Simulation summary

Calculations on one oxygen atom introduced into the amorphous WSi₂ structure (mean over cells, at the highest saddle of the easiest endless path) with r²SCAN (remark: a learned potential made the glass) yield a distance from O to the nearest host atom of 1.70 Å and a coordination number of O of 3.7. With r²SCAN, we obtain for one oxygen atom introduced into the amorphous Ti₃₅Al₁₅N₅₀ structure (averaged over supercells, most stable site in each) (remark: a most stable site has a host atom moved to another place, and a lower one may have been missed; a learned potential made the glass) a distance from O to the nearest host atom of 1.80 Å and a coordination number of O of 4. Calculations on one oxygen atom introduced into the amorphous Ti₃₇Al₂₇C₃₆ structure (averaged over supercells, most stable site in each) with r²SCAN (remark: a most stable site has a host atom moved to another place, and a lower one may have been missed; a learned potential made the glass) yield a distance from O to the nearest host atom of 1.83 Å and a coordination number of O of 3.3. Calculations on an extra O atom in amorphous Ta50Si20N30 (mean over cells, at the most stable site) with r²SCAN (remark: a learned potential made the glass) yield a distance from O to the nearest host atom of 2.02 Å and a coordination number of O of 4.